[ωB97X-D3(BJ)] reactant complex of the gas-phase abstraction CuCl + SiCl3 → Cu + SiCl4, doublet: ΔS(298 K, 1 bar) relative to separated reactants = -139.1 J/(mol K), r(Cu–Cl) for the extra bond linking the two reactants = 2.32 angstrom, Mayer bond order (MBO) of the additional Cu–Cl bond linking the reactants = 0.45, r(Cu–Si) for the extra bond linking the two reactants = 2.27 angstrom, Mayer bond order (MBO) of the additional Cu–Si bond linking the reactants = 0.70, Hirshfeld charge of the first reactant fragment = -0.01 e
[ωB97X-D3(BJ)] intermediate in the gas-phase exchange of ligands between WF6 and BH3 to give WHF5 and BH2F, singlet, with both the old and the new bonds: ΔS(298 K, 1 bar) relative to separated reactants = -135.3 J/(mol K), r(W–B) for the extra bond linking the two reactants = 2.60 angstrom, Mayer bond order (MBO) of the additional W–B bond linking the reactants = 0.23, Hirshfeld charge of the first reactant fragment = 0.08 e
[ωB97X-D3(BJ)] product complex in the Ir(SiH3)Cl2 + SiH3Cl silylation channel of the gas-phase IrCl3 + Si2H6 reaction, triplet: ΔS(298 K, 1 bar) relative to separated reactants = -149.1 J/(mol K), r(Ir–Si) for the extra bond linking the two reactants = 2.63 angstrom, Mayer bond order (MBO) of the additional Ir–Si bond linking the reactants = 0.27, r(Ir–H) for the extra bond linking the two reactants = 1.83 angstrom, Mayer bond order (MBO) of the additional Ir–H bond linking the reactants = 0.25, Hirshfeld charge of the first reactant fragment = -0.24 e
[ωB97X-D3(BJ)] reactant complex of the gas-phase reaction CoCp(CO) + SiH3OH → CoH(OSiH3)Cp(CO), triplet; second reactant: a molecular model of a lone silanol, in its smallest model; surface modeled: silica: ΔS(298 K, 1 bar) relative to separated reactants = -148.7 J/(mol K), Hirshfeld charge of the first reactant fragment = -0.13 e, excess of spin-up over spin-down electrons on the first reactant's atoms = 1.95
[ωB97X-D3(BJ)] pre-reaction complex of the gas-phase protolysis HfF4 + N2H4 → Hf(NH2NH)F3 + HF, singlet: ΔS(298 K, 1 bar) relative to separated reactants = -140.3 J/(mol K), Hirshfeld charge of the first reactant fragment = -0.24 e
[ωB97X-D3(BJ)] product complex of the gas-phase ligand exchange Pt(CH3)2(cod) + BH3 → PtH(CH3)(cod) + BH2CH3, singlet; cod: 1,5-cyclooctadiene: ΔS(298 K, 1 bar) relative to separated reactants = -159.0 J/(mol K), r(Pt–B) for the extra bond linking the two reactants = 2.28 angstrom, Mayer bond order (MBO) of the additional Pt–B bond linking the reactants = 0.28, r(Pt–H) for the extra bond linking the two reactants = 1.85 angstrom, Mayer bond order (MBO) of the additional Pt–H bond linking the reactants = 0.30, Hirshfeld charge of the first reactant fragment = 0.27 e
[ωB97X-D3(BJ)] reactant complex of the gas-phase protolysis Rh(cod)Cp + HCl → Rh(cod)Cl + CpH, singlet; cod: 1,5-cyclooctadiene: ΔS(298 K, 1 bar) relative to separated reactants = -137.9 J/(mol K), Hirshfeld charge of the first reactant fragment = 0.04 e
[ωB97X-D3(BJ)] intermediate in the gas-phase exchange of ligands between HfCl4 and SiH2Cl2 to give HfHCl3 and SiHCl3, singlet, with both the old and the new bonds: ΔS(298 K, 1 bar) relative to separated reactants = -167.1 J/(mol K), r(Hf–Cl) for the extra bond linking the two reactants = 2.71 angstrom, Mayer bond order (MBO) of the additional Hf–Cl bond linking the reactants = 0.35, r(Hf–Si) for the extra bond linking the two reactants = 2.97 angstrom, Mayer bond order (MBO) of the additional Hf–Si bond linking the reactants = 0.20, Hirshfeld charge of the first reactant fragment = -0.03 e
[ωB97X-D3(BJ)] the reactant complex of the gas-phase reaction HfCp2Cl2 + Si(O)(OSiH3)2 → Hf(OSiCl(OSiH3)2)Cp2Cl, singlet; second reactant: a molecular model of a silanone, which is an Si=O; surface modeled: silica: ΔS(298 K, 1 bar) relative to separated reactants = -193.2 J/(mol K), Hirshfeld charge of the first reactant fragment = 0.40 e
[ωB97X-D3(BJ)] Ga(C2H5)(CH3)2···Zn(C2H5)(CH3) product complex formed by gas-phase ligand exchange between Ga(CH3)3 and Zn(C2H5)2, singlet: ΔS(298 K, 1 bar) relative to separated reactants = -173.6 J/(mol K), Hirshfeld charge of the first reactant fragment = -0.09 e
[ωB97X-D3(BJ)] reactant complex of the gas-phase oxygen transfer MoO3 + CO → MoO2 + CO2, singlet: ΔS(298 K, 1 bar) relative to separated reactants = -138.5 J/(mol K), r(Mo–C) for the extra bond linking the two reactants = 2.26 angstrom, Mayer bond order (MBO) of the additional Mo–C bond linking the reactants = 0.26, Hirshfeld charge of the first reactant fragment = -0.29 e
[ωB97X-D3(BJ)] reactant complex of the gas-phase oxidative addition Pt(acac)2 + HCl → PtH(acac)2Cl, singlet; acac: acetylacetonate: ΔS(298 K, 1 bar) relative to separated reactants = -104.7 J/(mol K), Hirshfeld charge of the first reactant fragment = 0.07 e
[ωB97X-D3(BJ)] pre-reaction complex for the gas-phase abstraction reaction BCl3 + SiH3 → BCl2 + SiH3Cl, doublet: ΔS(298 K, 1 bar) relative to separated reactants = -143.6 J/(mol K), r(B–Si) for the extra bond linking the two reactants = 2.24 angstrom, Mayer bond order (MBO) of the additional B–Si bond linking the reactants = 0.53, Hirshfeld charge of the first reactant fragment = -0.15 e, excess of spin-up over spin-down electrons on the first reactant's atoms = 0.59
[ωB97X-D3(BJ)] precursor complex in the gas-phase ligand metathesis of Si(OCH3)4 with AlH3 giving SiH(OCH3)3 and AlH2(CH3O), singlet: ΔS(298 K, 1 bar) relative to separated reactants = -142.4 J/(mol K), Hirshfeld charge of the first reactant fragment = 0.30 e
[ωB97X-D3(BJ)] the reactant complex of the gas-phase protolysis Al(CH3)2Cl + CH3OH → Al(CH3O)(CH3)Cl + CH4, singlet: ΔS(298 K, 1 bar) relative to separated reactants = -158.5 J/(mol K), Hirshfeld charge of the first reactant fragment = -0.29 e
[ωB97X-D3(BJ)] reactant complex of the gas-phase abstraction Ru(chd)(CO)3 + H → Ru(cyclo[CH2CHCHCHCHCH])(CO)3 + H2, doublet; chd: 1,3-cyclohexadiene: ΔS(298 K, 1 bar) relative to separated reactants = -76.9 J/(mol K), r(Ru–H) for the extra bond linking the two reactants = 1.62 angstrom, Mayer bond order (MBO) of the additional Ru–H bond linking the reactants = 0.84, Hirshfeld charge of the first reactant fragment = 0.10 e, excess of spin-up over spin-down electrons on the first reactant's atoms = 0.99